Computed values

formula  method  transition-state Al–Cl bond length for the bond being broken [Å]  transition-state imaginary-mode wavenumber with immobile slab atoms, sign dropped [1/cm]  net Bader charge on the adsorbate in the activated complex [e]  ZPVE correction to the forward barrier height [eV]
cleavage of chlorine from surface-bound Al(C<sub>2</sub>H<sub>5</sub>)Cl<sub>2</sub>, with Al(C<sub>2</sub>H<sub>5</sub>)Cl and Cl both staying adsorbed, on NiAl(100) terminated by aluminum  rev-vdW-DF2  3.24  86  -1.47  -0.02